* NiSi in Pnma, Cd migration by the vacancy mechanism, on Si's site, paired with a vacancy of Si, axes b < a < c: PBEsol on r²SCAN geometries (remark: the same calculation in r2SCAN missed its lab check; an upper bound) activation energy of diffusion at a fixed vacancy concentration 1.53 eV
* zirconium disilicide in Cmcm, Bi diffusing by the vacancy mechanism, on Si's site, paired with a vacancy of Si, axes c < a < b: optB86b-vdW on r²SCAN geometries (remark: the same calculation in r2SCAN missed its lab check) activation energy of diffusion at a fixed vacancy concentration 0.52 eV
* ruthenium monoaluminide in Pm-3m, Re diffusing by the vacancy mechanism, on Al's site, paired with a vacancy of Al: PBEsol on r²SCAN geometries (remark: the same calculation in r2SCAN missed its lab check; the vacancy wasn't relaxed in its final electronic state) activation energy of diffusion at a fixed vacancy concentration 4.58 eV
* TiB2 in P6/mmm, Os migration by the vacancy mechanism, on Ti's site, paired with a vacancy of Ti: optB86b-vdW on r²SCAN geometries (remark: the same calculation in r2SCAN missed its lab check; may not be converged with the cell's size) activation energy of diffusion at a fixed vacancy concentration 4.93 eV
* trimolybdenum silicide in Pm-3n, Be diffusing by the vacancy mechanism, on Mo's site, paired with a vacancy of Mo: DFT-r2SCAN (remark: this method missed its lab check; an upper bound) activation energy of diffusion at a fixed vacancy concentration 1.46 eV
* tantalum diboride in P6/mmm, Mn diffusing by the vacancy mechanism, on Ta's site, paired with a vacancy of Ta: DFT-r2SCAN (remark: this method missed its lab check; the ideal crystal is unstable in this method; an upper bound) activation energy of diffusion at a fixed vacancy concentration 5.45 eV
* Mo3Al in Pm-3n, Y diffusing by the vacancy mechanism, on Mo's site, paired with a vacancy of Mo: PBEsol on r²SCAN geometries (remark: the same calculation in r2SCAN missed its lab check) activation energy of diffusion at a fixed vacancy concentration 2.95 eV
* RuTi in Pm-3m, Mg diffusing by the vacancy mechanism, on Ti's site, paired with a vacancy of Ti: PBEsol on r²SCAN geometries (remark: the same calculation in r2SCAN missed its lab check; may not be converged with the cell's size; an upper bound) activation energy of diffusion at a fixed vacancy concentration 3.00 eV
* IrO2 in P42/mnm, Sb migration by the vacancy mechanism, on Ir's site, paired with a vacancy of Ir: DFT-r2SCAN (remark: this method missed its lab check; a structure wasn't relaxed in its final electronic state) activation energy of diffusion at a fixed vacancy concentration 4.73 eV
* TiTaN2 in I41/amd, diffusion of the Cd(N)-v(N) complex, an ordered alloy: PBEsol on r²SCAN geometries (remark: the same calculation in r2SCAN missed its lab check) activation energy of diffusion at a fixed vacancy concentration 1.73 eV
* scandium trialuminide in Pm-3m, Os diffusing by the vacancy mechanism, on Al's site, paired with a vacancy of Al: RPBE on r²SCAN geometries (remark: the same calculation in r2SCAN missed its lab check) activation energy of diffusion at a fixed vacancy concentration 2.10 eV
* molybdenum hemicarbide in Pbcn, Fe diffusing by the vacancy mechanism, on Mo's site, paired with a vacancy of Mo, axes a < c < b: DFT-r2SCAN (remark: this method missed its lab check) activation energy of diffusion at a fixed vacancy concentration 2.42 eV
* molybdenum monocarbide in P-6m2, Mn diffusing by the vacancy mechanism, on Mo's site, paired with a vacancy of Mo: DFT-r2SCAN (remark: this method missed its lab check) activation energy of diffusion at a fixed vacancy concentration 2.66 eV
* tungsten monocarbide in P-6m2, Sn diffusing by the vacancy mechanism, on W's site, paired with a vacancy of W: optB86b-vdW on r²SCAN geometries (remark: the same calculation in r2SCAN missed its lab check) activation energy of diffusion at a fixed vacancy concentration 3.25 eV
* hafnium(IV) carbide in Fm-3m, Mg diffusing by the vacancy mechanism, on Hf's site, paired with a vacancy of Hf: DFT-r2SCAN (remark: this method missed its lab check; a lower path may be missing) activation energy of diffusion at a fixed vacancy concentration 3.45 eV
* Ni2Al3 in P-3m1, Ga diffusing by the vacancy mechanism, on Al's site, paired with a vacancy of Al: DFT-r2SCAN (remark: this method missed its lab check; an upper bound) activation energy of diffusion at a fixed vacancy concentration 0.73 eV
* TaN in P-62m, Na migration by the vacancy mechanism, on Ta's site, paired with a vacancy of Ta: RPBE on r²SCAN geometries (remark: the same calculation in r2SCAN missed its lab check; may not be converged with the cell's size) activation energy of diffusion at a fixed vacancy concentration 4.23 eV
* Ti2AlN in P63/mmc, Cr diffusing by the vacancy mechanism, on Al's site, paired with a vacancy of Al: DFT-r2SCAN (remark: this method missed its lab check) activation energy of diffusion at a fixed vacancy concentration 0.86 eV
* ruthenium monosilicide in Pm-3m, Ge diffusing by the vacancy mechanism, on Ru's site, paired with a vacancy of Ru: optB86b-vdW on r²SCAN geometries (remark: the same calculation in r2SCAN missed its lab check; may not be converged with the cell's size; an upper bound) activation energy of diffusion at a fixed vacancy concentration 2.58 eV
* tantalum(IV) carbide in Fm-3m, Be diffusing by the vacancy mechanism, on Ta's site, paired with a vacancy of Ta: optB86b-vdW on r²SCAN geometries (remark: the same calculation in r2SCAN missed its lab check; the lowest pair isn't fully relaxed) activation energy of diffusion at a fixed vacancy concentration 4.25 eV
* zirconium(IV) carbide in Fm-3m, Si diffusing by the vacancy mechanism, on Zr's site, paired with a vacancy of Zr: DFT-r2SCAN (remark: this method missed its lab check; a lower path may be missing) activation energy of diffusion at a fixed vacancy concentration 1.91 eV
* titanium(III) nitride in Fm-3m, Sn diffusing by the vacancy mechanism, on N's site, paired with a vacancy of N: optB86b-vdW on r²SCAN geometries (remark: the same calculation in r2SCAN missed its lab check) activation energy of diffusion at a fixed vacancy concentration 2.83 eV
* molybdenum monophosphide in P-6m2, Mg diffusing by the vacancy mechanism, on Mo's site, paired with a vacancy of Mo: PBEsol on r²SCAN geometries (remark: the same calculation in r2SCAN missed its lab check; a structure wasn't relaxed in its final electronic state; a saddle isn't fully relaxed) activation energy of diffusion at a fixed vacancy concentration 3.90 eV
* ScAl in Pm-3m, Ge diffusing by the vacancy mechanism, on Al's site, paired with a vacancy of Al: RPBE on r²SCAN geometries (remark: the same calculation in r2SCAN missed its lab check; the whole cell distorts, so it may depend on the cell's size; an upper bound) activation energy of diffusion at a fixed vacancy concentration 2.18 eV
* rhodium aluminide in Pm-3m, Nb diffusing by the vacancy mechanism, on Rh's site, paired with a vacancy of Rh: PBEsol on r²SCAN geometries (remark: the same calculation in r2SCAN missed its lab check; an upper bound) activation energy of diffusion at a fixed vacancy concentration 3.46 eV